First-principles data

[DFT-r2SCAN] amorphous InGaZnO_x (In/Ga/Zn molar ratio 1/2/1), O atom (bonded to 2 Ga and 1 Zn; 3.23 Å from the defect) at interstitial H (charge +1; as a hydroxyl; nearest metals In at 2.7 Å, Ga at 2.9 Å, In at 2.9 Å, Ga at 3.2 Å and Ga at 3.3 Å) (remark: not checked against measurements; a learned potential made the glass; includes a lasting rearrangement of the glass; without the cell's charged background, about 0.2 eV higher per unit of positive charge; with the core hole its sign may differ): initial-state O 1s core-level shift (CLS) from the mean O binding energy in the defect-free film = 0.35 eV, O 1s binding energy shift in the initial-state approximation, relative to the same atom without the defect = -0.01 eV
[DFT-r2SCAN] 4H-SiC in P63mc, Cl on C's site next to interstitial H, 4H polytype, charge +2, on the C site with 4 Si at 1.89 Å, atom: Si with 1 H at 1.46 Å, 3 C at 1.84 to 1.85 Å, 1 Cl at 2.49 Å and 2 Si at 2.62 to 2.63 Å, 1.5 Å from the defect: ground-state partial charge on silicon from Bader analysis = 2.71 e, defect-induced change in the Bader charge on silicon = -0.02 e
[r2SCAN+rVV10 with HSE06 band edges] gamma-InSe in R3m, #160, selenium-site boron, on the 3a site with 3 In neighbours at a mean 2.65 Å: ε(1-/0) − E_v = 0.38 eV, E_c − ε(1-/0) = 0.77 eV
[ωB97M-V//r2SCAN+rVV10] GaN(0001), with three F for every four top Ga atoms, etch step *GaF + HF(g) → *GaF-F + H (on 1 N) (HF splitting its H-F bond), at a site where one N atom starts bonded to Ga at 1.95, Ga at 1.95, Ga at 1.95, Ga at 1.97 Å, 1.05 nm² cell (remark: not checked against measurements; a higher saddle may lie on the way; a lower path may exist; the polar slab has an unscreened field; the saddle covers only a later part of the step): energy barrier from the adsorbed state = 1.44 eV, energy of the TS referenced to the separated reactants = 0.26 eV
[ωB97X-D3(BJ)] gaseous RuHF2⁺, triplet, cation of: difluorohydridoruthenium: distance between the ruthenium and hydrogen atoms = 1.540 Å, Ru–F distance (center to ligand) = 1.750 Å, bond angle ∠(F–Ru–F) = 127 °, bond angle ∠(F–Ru–H) = 96 °
[optB88-vdW//rev-vdW-DF2] CH₂CH* → CH₂C* + H* on the Si-terminated Mo₃Si(110) surface (remark: the same calculation in rev-vdW-DF2 missed its lab check): E_a from the adsorbed reactant = 0.69 eV
[r2SCAN+rVV10] ferroelectric o-phase (Pca21) Hf₀.₅Zr₀.₅O₂ (111) layer between two grounded Ru (0001) contacts, 6 cation planes thick, ordered alloy, hcp Ru strained to fit the film, abrupt single-domain model, polarization counted from cubic fluorite, with 1 O removed for each outermost cation at its top interface, polarized toward the top interface, planes counted from the interface that the polarization points away from (remark: not checked against measurements): layer-averaged cation Bader charge (cation layer 1) = 2.56 e, layer-averaged cation Bader charge (cation layer 2) = 2.67 e, layer-averaged cation Bader charge (cation layer 3) = 2.67 e, layer-averaged cation Bader charge (cation layer 4) = 2.67 e, layer-averaged cation Bader charge (cation layer 5) = 2.66 e, layer-averaged cation Bader charge (cation layer 6) = 2.01 e
[RPBE + harmonic transition-state theory on rescaled r2SCAN geometries and vibrations] Ti₂N in P4₂/mnm, #136, migration of the oxygen interstitial, in the fastest direction, along [001] (remark: not checked against measurements; one saddle of the network is mostly a move of host atoms, with an assumed prefactor): common logarithm of the diffusion constant in m² s⁻¹ at 100 °C = -12.6, common logarithm of the diffusion constant in m² s⁻¹ at 400 °C = -10.0, common logarithm of the diffusion constant in m² s⁻¹ at 800 °C = -8.8, apparent activation energy of the diffusion coefficient at 400 °C = 0.43 eV, log₁₀[D₀/(m² s⁻¹)] at 400 °C = -6.8
[r2SCAN-D4//ωB97X-D3(BJ)] Cl⁻ production by DEA to gas-phase MoCl₅(SH) with MoCl₄(SH) as the neutral fragment (remark: not checked against measurements): 0 K thermochemical threshold energy = -2.23 eV
[ωB97M-V/SMD//B3LYP-D4 with no outer waters] aqueous [CrCl(OH)₂(H₂O)₃] complex, octahedral, quartet: ε_HOMO = -9.577 eV, LUMO level (possibly a diffuse orbital) = 0.553 eV, continuum solvation free energy ΔG_solv = -142.2 kJ mol⁻¹, molecular electric dipole moment = 3.36 D
[rev-vdW-DF2//r2SCAN+rVV10] SiO₂(101) surface (α-cristobalite) bearing 4.9 OH/nm² as single silanols, reaction W(CO)6 → W(CO)5* + CO (neutral ligand's displacement), 1.63 nm² cell (remark: not checked against measurements): energy barrier measured from the adsorbed state = 1.49 eV, apparent barrier referenced to separated reactants = 1.06 eV, E_a,rev (from adsorbed products) = 0.65 eV, E_a,overall incl. desorption (largest energy increase from any state to a later one) = 1.49 eV
[DD-PBE0 on HSE06 geometries] monoclinic HfO₂ in P2₁/c, #14, oxygen-site fluorine, charge 0, spin 1/2, on the O site with 3 Hf at a mean 2.08 Å, about C1 symmetry: spin population summed over all F atoms = 0.01 electrons, spin population summed over all Hf atoms = 0.64 electrons, spin population summed over all O atoms = 0.35 electrons
[RPBE-D3//r2SCAN+rVV10] NF₃ adsorbed on the fluorinated m-ZrO₂(-111) surface with a surface F density of 18.0 nm⁻², coverage 0.75 per nm², intact (remark: not checked against measurements; the surface is metastable, as it has a lower form): adsorption energy, negative when adsorption is favourable = -0.04 eV
[HSE06 on r2SCAN geometries] amorphous InGaZnO₄ cooled from the melt at 270 K/ps, In atom (neighbours O at 2.03, 2.04, 2.07 and 2.31 Å; nearest metal In at 3.18 Å; 2.18 Å from the defect) at an O vacancy (charge +1; the missing O was bonded to 1 In, 1 Ga and 2 Zn; nearest metals Ga at 1.9 Å, In at 2.2 Å, Zn at 2.4 Å, Zn at 2.6 Å and Ga at 3.4 Å) (remark: not checked against measurements; a learned potential made the glass; this method's Ga and In couplings were 30 to 70% too small in two measured radicals; the isotropic part lacks core polarization; this form is never the stable one in HSE06): a_iso(¹¹⁵In) = 385 MHz, A_min(¹¹⁵In) (hyperfine principal value of smallest magnitude) = 363 MHz, A_mid(¹¹⁵In) (hyperfine principal value of intermediate magnitude) = 366 MHz, A_max(¹¹⁵In) (hyperfine principal value of largest magnitude) = 426 MHz
[r2SCAN+rVV10] Ce-substituted Pca2₁ Hf₀.₅Zr₀.₅O₂, 25% of cation sites, stress-free, one quasi-random Hf12Zr12Ce8O64 cell, lowest unconstrained path found for polarization reversal in 32 formula units (remark: not checked against measurements; the saddle is unconfirmed): ΔE_sw (switching barrier) = 9.0 meV per formula unit
[B3LYP-D4/C-PCM] sixth transition state in the aqueous cleavage of the Si-N bond of Si(NHSiH3)F2-NHSiH3 (a cluster model of silicon nitride) by HF with H3O⁺, 3 further explicit waters, etchant at 1 mol/L, its parts already together, associative path; at this point: Si-N breaks: Si–N distance to the leaving group = 3.039 Å, unsigned wavenumber of the imaginary mode = 103 cm⁻¹
[LAK on r2SCAN geometries] a-In-Zn-O (cation ratio In:Zn = 5:1), In atom (bonded to 6 O; 3.20 Å from the defect) at interstitial H (charge -1; as H on metal; nearest metals In at 2.0 Å, In at 2.0 Å, In at 2.7 Å, In at 3.1 Å and In at 3.2 Å) (remark: such values missed their lab check, which had only other elements; a learned potential made the glass; usually not the lowest form at this charge; includes a lasting rearrangement of the glass): ¹¹⁵In nuclear quadrupole coupling constant (C_Q) = 238 MHz
[DFT-PBEsol] a (001) superlattice of rutile TiO2 and ZrO2, 5 and 1 cation planes in turn, stress-free, space group Cmcm, the ideal rutile cell's axes a ≤ b, single domain at 0 K and fixed strain (remark: the same calculation in r2SCAN+rVV10 missed its lab check; the rutile cell can't hold a distortion that may lower it; undoped rutile TiO2 comes out much too soft): k value normal to the layers between fields of ±1 MV/cm = 282, induced polarization perpendicular to the layers at E = 1 MV/cm = 24.90 μC cm⁻², stored energy density U at 1 MV/cm along the stacking direction = 8.33 J/cm³
[LAK on r2SCAN geometries] amorphous InGaZnO_x (In/Ga/Zn molar ratio 10/1/1), O atom (bonded to 3 In; 3.04 Å from the defect) at an O vacancy holding two H (charge +2; as one H on metal and a hydroxyl; the missing O was bonded to 3 In and 1 Zn; nearest metals In at 1.9 Å, In at 2.3 Å, Zn at 2.6 Å, In at 2.8 Å and In at 3.4 Å) (remark: such values missed their lab check; a learned potential made the glass): ¹⁷O quadrupolar coupling constant C_Q = 3.40 MHz
[rev-vdW-DF2] an adlayer of CHC on Mo(321), 1.11 nm² cell (remark: a forced packing, past saturation): Φ at 11.7 adsorbates per nm² = 3.98 eV, average Bader charge per adsorbate at a coverage of 11.7 nm⁻² = -0.90 e
[r2SCAN+rVV10] a shorted capacitor of polar (Pca21) Hf0.5Zr0.5O2 (001) between Mo(110) electrodes, 8 cation planes thick, ordered alloy, bcc Mo strained to fit the film, abrupt single-domain model, polarization counted from cubic fluorite, with 1/2 O removed and 1/2 N added for each outermost cation at its top interface, polarized away from the top interface, at the interface that the polarization points away from (remark: not checked against measurements): interplanar distance from the film's interfacial cation layer to the nearest electrode plane = 2.80 Å, buckling of the first electrode layer = 0.17 Å, net charge of the nearer electrode half by Bader partitioning, normalised to interface area = 4.15 e/nm², mean N Bader charge (outermost N sites of the film) = -1.48 e, mean O Bader charge (outermost O sites of the film) = -1.24 e, z(outermost N) − z(outermost cations) in the film (z pointing outward) = 1.55 Å
[LAK on r2SCAN geometries] amorphous InGaZnO_x (In/Ga/Zn molar ratio 1/4/1), metal with the most spin at an O vacancy holding one H (charge 0; with one electron trapped on metals) (remark: not checked against measurements; a learned potential made the glass; the isotropic part lacks core polarization; such forms are almost never the stable ones; most sites may ionize in a larger cell): isotropic ⁶⁹Ga hyperfine coupling (mean over 7 sites where that is Ga) = 2499 MHz, isotropic ⁶⁹Ga hyperfine coupling (lowest of 7 sites where that is Ga) = 1219 MHz, isotropic ⁶⁹Ga hyperfine coupling (highest of 7 sites where that is Ga) = 4015 MHz, scatter (1σ) of the isotropic ⁶⁹Ga hyperfine coupling (over 7 sites where that is Ga) = 877 MHz, isotropic ⁶⁹Ga hyperfine coupling (mean over the 3 sites where it's bonded to 3 O) = 1814 MHz, isotropic ⁶⁹Ga hyperfine coupling (mean over the 3 sites where it's bonded to 4 O) = 3148 MHz
[RPBE ΔSCF on r2SCAN+rVV10 geometries] TiN(111), with a full layer of O in the places of the next N, and H on one O in three, surface Ti atom (bonded to 3 O, and to O and C of the adsorbate; 0.7 Å above the adsorbate-free surface's top heavy atom) beside intact adsorbed benzaldehyde, coverage 1.08 per nm² (remark: its lab check passed, but had no case like this; an idealized termination; a bond of the surface opens): ΔBE(Ti 2p3/2) vs. the substrate peak = 0.58 eV
[ωB97X-D3(BJ)] gas-phase reaction HfCpCl3 + Si(OH)(CH3)(OSiH3)2 → Hf(OSi(CH3)(OSiH3)2)Cl3 + CpH, second reactant: a molecular model of a silanol beside a methyl; surface modeled: a low-k organosilicate: newly formed Hf–O bond distance in product 1 = 1.91 Å, Mayer bond order of the first product's new hafnium–oxygen bond = 1.11, q_Hf (Hirshfeld, product 1) = 0.69 e, length of the newly formed H–C bond in the second product = 1.11 Å, Mayer bond order of the new H-C bond in the second product = 0.92